At the PBEsol on r²SCAN geometries level, Sc migration by the vacancy mechanism in IrAl (space group Pm-3m) (on Ir's site, paired with a vacancy of Ir) (remark: not checked against measurements; an upper bound; activation energies built on it missed their lab check) shows a migration barrier in all three dimensions of 4.87 eV and an energy of the highest solute–vacancy exchange transition state above the lowest-energy solute–vacancy pair of 1.79 eV.
According to RPBE on r²SCAN geometries, vacancy-assisted vanadium migration in Re (space group P6$_{3}$/mmc) (on Re's site, paired with a vacancy of Re) (remark: not checked against measurements) has a migration barrier in all three dimensions of 1.43 eV, an energy of the highest solute–vacancy exchange transition state above the lowest-energy solute–vacancy pair of 0.58 eV and a solute–vacancy binding energy (positive = attractive) of 0.11 eV.